Formula & Space group & System & Functional & Remark & Result \\
\hline
reaction Ir(cod)(Cp)* + O* → Ir(cod)* + cyclo[CH(O)CHCHCHCH]* on Ir(211) & - & cod: 1,5-cyclooctadiene & r2SCAN+rVV10//rev-vdW-DF2 & this method puts whole depositions too far uphill & ΔE$_{rxn}$ (species adsorbed separately) -3.11 eV \\
C on Te's site in free-standing monolayer 2H-WTe2 & - & - & dielectric-dependent range-separated hybrid r2SCAN & such values missed their lab check & transition level ε(0/1-) measured from the VBM 1.23 eV; transition level ε(0/1-) measured down from the CBM 0.67 eV; ε(0/-1) vs. vacuum -3.97 eV \\
the reaction Mo(CO)6* → Mo(CO)5* + CO* on Si-terminated hexagonal MoSi2(10-11) & - & - & harmonic transition-state theory on rev-vdW-DF2 & this method missed its lab check on barriers; the surface itself rearranges & lg(k$_{rev}$/s⁻¹) at 300 °C, site-normalised, unit coverages -7.5 \\
bare tungsten(110) & - & reaction HBpin → C6H12BO2* + H* (by C-H scission; HBpin = pinacolborane), 1.13 nm² periodic slab, gas held at 10 Pa & transition-state theory on r2SCAN+rVV10 & this method missed its lab check on sticking probabilities; with estimated vibrations & log10 of the prefactor of the reaction from the adsorbed state in s⁻¹ at 250 °C 13.4; base-10 logarithm of the unimolecular rate constant from the adsorbed state in s⁻¹ at 250 °C 8.5 \\
elementary step NH$_3$* → NH$_2$* + H* on Cl-covered Mo(110) with 5.3 preadsorbed Cl atoms per nm² & - & lateral cell area: 1.12 nm² & r2SCAN+rVV10//rev-vdW-DF2 & not checked against measurements & ΔE$_{rxn}$ (species adsorbed separately) -0.62 eV \\
α-cristobalite SiO2(101) with 4.9 Cl per nm² & - & recoil ejection of O from the surface, kick along the outward normal to the O atom, which has 2 O-Si bonds to the surface and lies 1.87 Å below the highest atom, 1.63 nm² cell at 0 K, one trajectory after a recoil of 11.28 eV & r2SCAN molecular dynamics & - & net potential-energy increase ΔE$_p$ after 4.75 fs 1.93 eV; net potential-energy increase ΔE$_p$ after 10.37 fs 5.64 eV; net potential-energy increase ΔE$_p$ after 18.59 fs 8.46 eV; net potential-energy increase ΔE$_p$ after 28.8 fs 9.07 eV; net potential-energy increase ΔE$_p$ after 45.35 fs 9.75 eV; net potential-energy increase ΔE$_p$ after 66.35 fs 9.98 eV \\
Ge(110) surface with its remaining dangling bonds terminated by H & - & reaction H2S(g) → SH* + H* (dissociative adsorption) at two bonded surface atoms (bare Ge and bare Ge), lateral cell area of 1.36 nm² & HSE06-D3(BJ)//r2SCAN+rVV10 with a CCSD(T) cluster correction & r2SCAN+rVV10 missed its lab check on barriers & energy barrier measured from the adsorbed state 0.60 eV; ΔE‡ measured from the infinitely separated reactants -0.11 eV; E$_a$,rev 1.80 eV \\
amorphous indium gallium zinc oxide with an atomic ratio of In:Ga:Zn = 2:1:1 & - & O atom (bonded to 2 In and 2 Zn; 3.53 Å from the defect) at an O vacancy (charge +2; the missing O was bonded to 2 In and 2 Zn; nearest metals Zn at 2.2 Å, Zn at 2.4 Å, In at 2.5 Å, In at 2.7 Å and Ga at 2.9 Å) & r2SCAN & such values missed their lab check; a learned potential made the glass; includes a lasting rearrangement of the glass & ¹⁷O quadrupolar coupling constant C_Q -2.43 MHz; asymmetry η$_Q$ of the quadrupole coupling tensor 0.76 \\
AlCl3 + NH3 dissociation channel of the isolated AlCl3(NH3) molecule & - & - & CCSD(T)//ωB97X-D3(BJ) & not checked against measurements & bond strength (BDE, 0 K) 1.58 eV \\
titanium(III) nitride & Fm-3m & isolated [100] wire in vacuum, 0.83 nm in diameter,, modeled as a periodic Ti$_{12}$N$_{12}$ cell of 24 atoms & PBEsol on rescaled r2SCAN geometries & this method missed its lab check on elements' work functions & work function Φ 2.80 eV \\
fluorinated silicate glass (SiOF) containing 7 at.% F (Si$_{36}$F$_8$O$_{68}$ cell) & - & reaction Si-F + H2O → Si-OH + HF of one molecule with one Si-F bond, at one 1.58 Å bond picked as typical, with the attacked Si bonded to F at 1.58, O at 1.60, O at 1.61 and O at 1.61 Å, and the leaving F to 1 Si, with the molecule beside it, before it reacts & r2SCAN+rVV10 & the glass is a bond-switching model & Si–F distance (attacked atom to leaving atom) 1.59 Å; d(Si–O) between the attacked atom and the O from the molecule 2.61 Å; r(O_mol···H_transferred) 0.96 Å; distance between the leaving-group fluorine and the transferring hydrogen 2.28 Å \\
gas-phase reaction SbH2(NHMe) → SbH + MeNH2 & - & - & PBE0-D3(BJ) & - & size of the imaginary frequency along the reaction coordinate at the transition state 1499 cm⁻¹; Sb···H separation in the TS structure for the bond undergoing scission 1.810 Å; Sb···N separation in the TS structure for the bond undergoing scission 2.190 Å; N-H distance of the forming bond at the TS 1.479 Å \\
gas-phase reaction Mo(CO)5 + C6H5OH → MoH(OC6H5)(CO)5 & - & second reactant: a molecular model of a phenolic hydroxyl; surface modeled: an oxidised carbon mask, or a resist & ωB97X-D3(BJ) & - & Hirshfeld charge of Mo in the first reactant 0.27 e; bond distance d(H–O) (reactant 2, reacting bond) 0.96 Å; H–O Mayer bond order in the second reactant (reacting bond) 0.96 \\
metal-insulator-metal stack of monoclinic (010) HfO$_2$ with (001) TiN electrodes & - & O atom (bonded to 1 Hf at 1.93 Å, 1 Ti at 2.00 Å and 1 La at 2.18 Å; bonded to the added La; 1.9 Å into the monoclinic HfO2(010) from the electrode's outer plane) at La on Hf's site (2.8 Å into the monoclinic HfO2(010) from the electrode's outer plane) in a stack & r2SCAN & one small model of the interface; the stack has a lower, rebuilt form & ground-state Bader charge of O -1.28 e; occupancy gain of the atom carrying the core hole (states within about ±1 eV of E$_F$) -0.01 \\
hydrogenated amorphous silicon carbonitride (SiCN:H) with 39% H (modelled as Si36N22C28H54) & - & reaction Si-H + H2O → Si-OH + H2 of one molecule with one Si-H bond, at one 1.5 Å bond picked as typical, with the attacked Si bonded to 1 H, 1 N and 2 C, and the leaving H to 1 Si, with the molecule beside it, before it reacts & r2SCAN+rVV10 & the glass is a bond-switching model & Bader charge on the attacked Si atom 2.77 e; atoms-in-molecules (AIM) net charge of the leaving hydrogen -0.67 e; QTAIM charge of the molecule's O atom -1.24 e; Bader charge q(H) of the transferred atom 0.61 e \\
2H-MoS2 & P63/mmc & La on Mo's site & HSE06 & - & distance between La and its nearest neighbor S in the -3 charge state 2.67 Å; lanthanum displacement from the lattice site in the -3 charge state 0.03 Å \\
silicon carbodiimide nitride & Aea2 & As at an interstitial site ($\mathrm{As_{i}}$) & HSE06 & a lower state may be missing; this method missed its lab check on levels & ZPL position for hole capture by a center of charge -1 2.95 eV; reorganisation energy λ for hole capture by a centre of charge -1 1.28 eV; avg. phonon energy (h⁺ capture at q = -1) 86 meV; classical hole capture barrier from the configuration coordinate diagram (initial charge -1) 0.55 eV; emission maximum assuming radiative hole capture by a center of charge -1 1.67 eV; emission FWHM at 300 K for hole capture in charge state -1 0.81 eV \\
the reaction CCHCH2CHCCH2CH2CHO* + O* → CCHCH2CCCH2CH2CHO* + OH* on Ru(0001) & - & - & optB88-vdW//rev-vdW-DF2 & not checked against measurements & ΔE$_{rxn}$ (species adsorbed separately) -0.08 eV \\
HCOOH/AlN(10-10), clean surface & - & coverage 1.08 per nm², reacted: split into CHO2 (on Al) and H (on N), 1 O-H bond opened & RPBE-D3//r2SCAN+rVV10 & not checked against measurements; other products may be lower & reaction energy for chemisorption from the gas, with reaction at the surface (negative = exothermic) -3.84 eV \\
wurtzite-structure Al$_{0.75}$Sc$_{0.25}$N containing 8.33 at.% calcium and 8.33 at.% zirconium relative to total cations & - & fully relaxed, single Al$_{28}$Sc$_{12}$Zr$_4$Ca$_4$N$_{48}$ SQS, single domain & r2SCAN+rVV10 & - & clamped-ion term e33^(0) -0.50 C/m²; internal-strain contribution to the piezoelectric constant e33 3.13 C/m²; C33 at fixed internal atomic coordinates 344 GPa \\
Co on free-standing pristine 1L h-BN under +6% biaxial strain (tensile) & - & - & HSE06+rVV10 on r2SCAN+rVV10 geometries & not checked against measurements; assumes that the spin changes freely & E$_b$ for penetration through the sheet, from the landing site 2.35 eV \\
beta-trisilicon tetranitride & - & P dopant on a N site ($\mathrm{P_{N}}$), Wyckoff position 6h, coordinated by 3 Si at 1.74 Å on average & DD-RSH-CAM & - & full width at half maximum of the emission band at 300 K for electron capture at charge +1 0.71 eV \\
clean MgO(100) & - & C atom (bonded to 2 H, O and C) of intact adsorbed EtOH, adsorption density 0.71 nm⁻² & r2SCAN+rVV10 & - & r(C-H) 1.10 Å; r(C-O) 1.43 Å; length of the C–C bond 1.51 Å; height h above the top non-H atom of the adsorbate-free slab 3.1 Å \\
gaseous GeCl2Br2 & - & name: dibromodichlorogermane & B2GP-PLYP-D3(BJ)//ωB97X-D3(BJ) & - & IE_v 10.97 eV \\